Simulation summary

r2SCAN with half a core hole predicts that an O atom (neighbours In at 2.10 Å (which has 5 O), In at 2.17 Å (5 O), In at 2.26 Å (6 O), In at 2.35 Å (6 O); 2.31 Å from the defect) at an O vacancy (charge +2; the missing O was bonded to 2 In and 2 Ga; nearest metals In at 2.3 Å, Ga at 2.5 Å, In at 2.6 Å, Ga at 3.0 Å and Ga at 3.3 Å) in amorphous InGaZnO4 of low density (5.53 g/cm³) (1 eV broadening, energy scale calibrated to ZnO's measured peak) (remark: not checked against measurements; a learned potential made the glass) has an O K-edge σ_abs at peak 1 of 2 of 1.16 Mb and a peak absorption cross section at the oxygen K edge (2nd peak out of 2) of 0.93 Mb.